Calculations on a free-standing ZrO2 slab (parent phase: polar orthorhombic Pca21, orientation: (100), cation layers: 6) (polar axis: c, surface substitution: O by NH, 2 per face, cell area: 26 Å²) with r²SCAN+rVV10 (remark: not checked against measurements; the bare film is only metastable; sensitive to the arrangement of H) yield an ionization energy shift with respect to the bare film (referenced to the bulk band edge, average of both faces) of -1.85 eV. With harmonic transition-state theory on r²SCAN+rVV10//rev-vdW-DF2, we obtain for the decomposition of surface-bound CH3CH2OH to surface-bound CH3CHOH and H on Rh(111) with 3.0 coadsorbed CH2CHCH2 per nm² (simulation cell of 1.01 nm² in the surface plane) (remark: the same calculation in rev-vdW-DF2 missed its lab check on clean surfaces' barriers; any barrier to entering the layer is left out; the slab's lower magnetic state isn't used) a log10 of the unblocked reaction probability per gas-surface encounter at 300 °C (no blocking by the layer) of -2.5. Calculations on a Ga atom (neighbours O at 1.89, 1.89, 1.90 and 2.16 Å; H at 1.69 Å; nearest metal Ga at 3.09 Å; 1.69 Å from the defect) at interstitial H (charge -1; as H on metal; nearest metals Ga at 1.7 Å, In at 2.2 Å, In at 2.8 Å, Ga at 2.9 Å and Ga at 3.1 Å) in amorphous In-Ga-O with In:Ga = 2:1 with HSE06 on r²SCAN geometries (remark: such values missed their lab check; a learned potential made the glass; the structure isn't a minimum in HSE06; usually not the lowest form at this charge) yield a nuclear quadrupole coupling constant C_Q of ⁷¹Ga of -7.8 MHz and a ηQ of 0.79. Calculations on the Ga–Ga complex (Ga_Al–Ga_Al) in α-Al2O3 (charge +1, spin 1/2, about C1 symmetry, nucleus: Al with 6 O at 1.85 to 1.97 Å, 3.31 Å from the atom with the most spin) with r²SCAN on HSE06 geometries (remark: the sign means little, as η is near 1) yield a quadrupole coupling constant CQ(²⁷Al) of 1.83 MHz.